LiScRhSb in #216 was studied in DFT (r2SCAN), where its elastic stiffness c44 equals 83.38 GPa, its polycrystalline Poisson's ratio ν (Hill average) equals 0.279, its v_L (polycrystal) equals 5.314 km/s, its transverse elastic wave velocity in the polycrystal equals 2.943 km/s and its elastic Debye temperature θ_D equals 383.9 K.
Within HSE06+D3(BJ), ZrW2MoSe3S5 in #6 (uniaxial [100] strain of -0.5%) is found to have a computed band gap E_g of 0.00 eV.